{"compound": "ZrMoN2", "space_group": "P63/mmc, No. 194", "system": "neutral missing nitrogen atom, nitrogen chemical potential at its upper limit", "method": "r2SCAN", "formation energy [eV]": 1.12}
{"compound": "CaLaGe2 (001) surface", "space_group": "Amm2, No. 38", "method": "RPBE", "remark": "on the La side of (001), next to Ca, Ge and La", "energy of N2's fragments side by side in RPBE [eV]": -0.36}